| Compound | Space group | Case | Theory | Remark | log₁₀(D$_d$ / cm² s⁻¹) of the defect itself at 300 °C, perpendicular to the c axis |
|---|---|---|---|---|---|
| WSi$_2$ | I4/mmm, no. 139 | substitutional Si on the W sublattice paired with a single W vacancy | RPBE + transition-state theory with r2SCAN vibrations | the same calculation in r2SCAN missed its lab check on diffusion in compounds; a lower path may exist | -39.5 |